Calculated properties

## amorphous SiO2 with 4.1×10¹⁴ OH/cm², reaction [C7H17NO2Si]H* + Hf(NMe2)4 → [C7H17NO2Si]Hf(NMe2)3* + HNMe2 (Hf(NMe2)4 = tetrakis(dimethylamido)hafnium) at a full inhibitor layer of (3-aminopropyl)triethoxysilane (bound by APTES + H* → SiC7H18NO2* + C2H6O; 1.4 per nm²), less one molecule per cell,, supercell area 1.45 nm², p_gas = 10 Pa
transition-state theory on r2SCAN+rVV10 results
remark: not checked against measurements; one patch of a glass that a learned potential made; other bonds change too; the slab has a lower form; with estimated vibrations
log10 of net reaction events per site per second at 150 °C, disregarding competing reactions: -2.0
log10 of net reaction events per site per second at 250 °C, disregarding competing reactions: -2.7
log10 of net reaction events per site per second at 350 °C, disregarding competing reactions: -3.1